Calculated properties

When gaseous RuF(CO) (name: carbonylfluororuthenium) is calculated with r2SCAN-D4//ωB97X-D3(BJ) (remark: the doublet is spin-contaminated, so the true gap may differ much), the electronic energy of the doublet relative to the quartet is 0.39 eV.

When gaseous ZrCpCl⁻ (quartet, anion of: chloro(cyclopentadienyl)zirconium) is calculated with r2SCAN-D4//ωB97X-D3(BJ) (remark: the doublet is spin-contaminated, so the true gap may differ much; a ground state's spin is unsure), the electronic energy of the doublet relative to the quartet is 0.18 eV.